Calculated properties

rhombohedral Li₃YCl₆ (No. 146); r2SCAN meta-GGA; magnetic moment 0.00 μB per atom
tetragonal K₂MgH₄ (No. 139); r2SCAN meta-GGA; magnetic moment 0.00 μB per atom
monoclinic FeSc₂CrN₄ (No. 5); r2SCAN+rVV10; magnetic moment 0.00 μB per atom
LaAuSn (P63mc); DFT (PBEsol); magnetic moment 0.00 μB per atom
trigonal Ta₄WGe₃B (No. 162); DFT (PBE); magnetic moment 0.00 μB per atom
monoclinic rubidium hexafluorophosphate (No. 15); DFT (PBE); magnetic moment 0.00 μB per atom
trigonal TlBaPO₄ (No. 164); HSEsol; magnetic moment 0.00 μB per atom
orthorhombic MnV₂O₇ (No. 65); r2SCAN+U; magnetic moment 0.00 μB per atom
CsCl-type cadmium selenide; r2SCAN+rVV10; magnetic moment 0.00 μB per atom
tetragonal bismuth pentafluoride (No. 125); r2SCAN+rVV10; magnetic moment 0.00 μB per atom
triclinic TaTe₄I (No. 2); r2SCAN+rVV10; magnetic moment 0.00 μB per atom
triclinic Ho₄B₂O₉ (No. 1); DFT (PBE) (remark: 4f moments left out); magnetic moment 0.00 μB per atom
PdHg (I41/amd); r2SCAN meta-GGA; magnetic moment 0.00 μB per atom
orthorhombic MgV₂O₅ (No. 63); r2SCAN+U; magnetic moment 0.00 μB per atom
monoclinic FeMoO₄F (No. 15); PBE+U; magnetic moment 0.00 μB per atom
rhombohedral Be₂ReO₃(CN)₃ (No. 146); r2SCAN meta-GGA; magnetic moment 0.00 μB per atom
tetragonal Sr₂CuUO₆ (No. 123); r2SCAN+U; magnetic moment 0.00 μB per atom
rhombohedral Ba₃TaO₄(AsO₄) (No. 160); r2SCAN meta-GGA; magnetic moment 0.00 μB per atom
trigonal uranium dodecaboride (No. 164); DFT (PBE); magnetic moment 0.00 μB per atom
cubic W₃Ni₂N (No. 213); r2SCAN meta-GGA; magnetic moment 0.00 μB per atom
TlCu2I3 (Cmcm); r2SCAN+rVV10; magnetic moment 0.00 μB per atom
hexagonal KZnSb (No. 194); optB86b-vdW; magnetic moment 0.00 μB per atom
orthorhombic TmNiBeSi (No. 63); DFT (PBE) (remark: 4f moments left out); magnetic moment 0.00 μB per atom
tetragonal Mn₄FeNi₅ (No. 83); r2SCAN meta-GGA; magnetic moment 2.30 μB per atom
rhombohedral KSc(CO₃)₂ (No. 148); r2SCAN+rVV10; magnetic moment 0.00 μB per atom
tetragonal ordered LaCoGe₀.₅Si₀.₅ (No. 99); r2SCAN meta-GGA; magnetic moment 0.00 μB per atom
tetragonal lead fluorobromide (No. 129); DFT (PBE); magnetic moment 0.00 μB per atom
trigonal Li₂BaCdAs₂ (No. 156); r2SCAN meta-GGA; magnetic moment 0.00 μB per atom
La2MgMnO6 (P21/c); r2SCAN meta-GGA; magnetic moment 0.00 μB per atom
trigonal Ni₁₉O₂₀ (No. 164); r2SCAN+U (remark: the magnetic order is undecided); magnetic moment 0.10 μB per atom
orthorhombic RbNb₂O₄ (No. 36); DFT (PBEsol); magnetic moment 0.00 μB per atom
tetragonal KBaNb₂O₆ (No. 123); r2SCAN meta-GGA; magnetic moment 0.00 μB per atom